Computed values

Pca2_1 Hf0.5Zr0.5O2(111) ferroelectric capacitor with Ir(111) electrodes under short-circuit boundary conditions, 6 cation planes thick, ordered alloy, fcc Ir strained to fit the film, abrupt single-domain model, polarization counted from cubic fluorite, with 1/2 O removed and 1/2 N added for each outermost cation at its top interface, polarized away from the top interface, planes counted from the interface that the polarization points away from by r2SCAN+rVV10 (remark: not checked against measurements) => density of states at the Fermi level in cation plane 1 0.057 per eV per cation, density of states at the Fermi level in cation plane 2 0.0028 per eV per cation, density of states at the Fermi level in cation plane 3 0.00014 per eV per cation, density of states at the Fermi level in cation plane 4 0.00019 per eV per cation, density of states at the Fermi level in cation plane 5 0.0038 per eV per cation, density of states at the Fermi level in cation plane 6 0.066 per eV per cation
short-circuited IrO2(100)/Hf0.5Zr0.5O2(001)/IrO2(100) capacitor with a polar Pca2_1 film and O-terminated electrodes, 8 cation planes thick, ordered alloy, rutile IrO2 strained to fit the film, abrupt single-domain model, polarization counted from cubic fluorite, with 1 O added for each outermost cation at its top interface, polarized toward the top interface, planes counted from the interface that the polarization points away from by r2SCAN+rVV10 (remark: not checked against measurements) => density of states at the Fermi level in cation plane 1 0.060 per eV per cation, density of states at the Fermi level in cation plane 2 0.0042 per eV per cation, density of states at the Fermi level in cation plane 3 0.00067 per eV per cation, density of states at the Fermi level in cation plane 4 0.00030 per eV per cation, density of states at the Fermi level in cation plane 5 0.0011 per eV per cation, density of states at the Fermi level in cation plane 6 0.0021 per eV per cation
a shorted capacitor of polar (Pca21) Hf0.5Zr0.5O2 (001) between W(110) electrodes, 8 cation planes thick, ordered alloy, bcc W strained to fit the film, abrupt single-domain model, polarization counted from cubic fluorite, with Mo in place of all the outermost cations and 1 O added for each outermost cation at its top interface, polarized away from the top interface, planes counted from the interface that the polarization points away from by r2SCAN+rVV10 (remark: not checked against measurements) => density of states at the Fermi level in cation plane 1 1.9 per eV per cation, density of states at the Fermi level in cation plane 2 0.056 per eV per cation, density of states at the Fermi level in cation plane 3 0.0031 per eV per cation, density of states at the Fermi level in cation plane 4 0.00022 per eV per cation, density of states at the Fermi level in cation plane 5 6e-05 per eV per cation, density of states at the Fermi level in cation plane 6 0.00059 per eV per cation
W(110)/wz-Zn0.67Mg0.33O(0001)/W(110) heterostructure under short-circuit conditions, 8 cation planes thick, ordered alloy with zigzag chains of the rarer cation, bcc W strained to fit the film, single domain, planes counted from the interface that the polarization points away from by r2SCAN+rVV10 (remark: not checked against measurements; the electrode is strained by up to 5.7%; an interface reacted) => density of states at the Fermi level in cation plane 1 0.045 per eV per cation, density of states at the Fermi level in cation plane 2 0.013 per eV per cation, density of states at the Fermi level in cation plane 3 0.011 per eV per cation, density of states at the Fermi level in cation plane 4 0.0080 per eV per cation, density of states at the Fermi level in cation plane 5 0.0049 per eV per cation, density of states at the Fermi level in cation plane 6 0.0028 per eV per cation
short-circuited TiN(111)/Hf0.5Zr0.5O2(001)/TiN(111) capacitor with a polar Pca2_1 film and Ti-terminated electrodes, 8 cation planes thick, ordered alloy, rock-salt TiN strained to fit the film, abrupt single-domain model, polarization counted from cubic fluorite, with W in place of the metal of the electrode's first plane at its top interface, polarized toward the top interface, planes counted from the interface that the polarization points away from by r2SCAN+rVV10 (remark: not checked against measurements) => density of states at the Fermi level in cation plane 1 0.18 per eV per cation, density of states at the Fermi level in cation plane 2 0.0083 per eV per cation, density of states at the Fermi level in cation plane 3 0.00097 per eV per cation, density of states at the Fermi level in cation plane 4 7.8e-05 per eV per cation, density of states at the Fermi level in cation plane 5 2.8e-05 per eV per cation, density of states at the Fermi level in cation plane 6 0.00029 per eV per cation
Mo(110)/wz-Al0.75Y0.25N(0001)/Mo(110) heterostructure under short-circuit conditions, 8 cation planes thick, ordered alloy with zigzag chains of the rarer cation, bcc Mo strained to fit the film, single domain, planes counted from the interface that the polarization points away from by r2SCAN+rVV10 (remark: not checked against measurements; the electrode is strained by up to 5.1%; an interface reacted) => density of states at the Fermi level in cation plane 1 0.044 per eV per cation, density of states at the Fermi level in cation plane 2 0.0031 per eV per cation, density of states at the Fermi level in cation plane 3 0.00053 per eV per cation, density of states at the Fermi level in cation plane 4 7.7e-05 per eV per cation, density of states at the Fermi level in cation plane 5 0.00012 per eV per cation, density of states at the Fermi level in cation plane 6 0.0013 per eV per cation
tetragonal PbTiO3(001) thin film (space group P4mm) with copper (001) top and bottom electrodes shorted together, slab of 16 cation planes, TiO2 and PbO terminating the bottom and top, fcc Cu strained to fit the film, sharp single-domain model, upward P after spontaneous reversal of the starting downward P, planes indexed from the interface with negative polarization bound charge by r2SCAN+rVV10 (remark: not checked against measurements; the electrode is strained by up to 8.7%) => density of states at the Fermi level in cation plane 1 0.042 per eV per cation, density of states at the Fermi level in cation plane 2 0.0028 per eV per cation, density of states at the Fermi level in cation plane 3 0.0022 per eV per cation, density of states at the Fermi level in cation plane 4 7.9e-05 per eV per cation, density of states at the Fermi level in cation plane 5 0.00011 per eV per cation, density of states at the Fermi level in cation plane 6 2.8e-06 per eV per cation